Simulation summary

When Hf7CeO16 in P1 is calculated with r2SCAN shifted to the HSE06 gap, the static refractive index n(0) is 2.12, the electronic contribution to the dielectric constant is 4.48, the refractive index n (λ = 589 nm) is 2.16, the zero-frequency electronic birefringence Δn(0) is 0.046, the birefringence value (Δn) at λ = 589 nm is 0.049 and the Abbe coefficient is 33.
When GaCoSm3S7 in P63 is calculated with r2SCAN shifted to the HSE06 gap, the static refractive index n(0) is 2.52, the electronic contribution to the dielectric constant is 6.36, the refractive index n (λ = 589 nm) is 2.77, the zero-frequency electronic birefringence Δn(0) is 0.093, the birefringence value (Δn) at λ = 589 nm is 0.438 and the lowest photon energy with direct absorption coefficient α_dir ≥ 1 μm⁻¹ is 2.18 eV.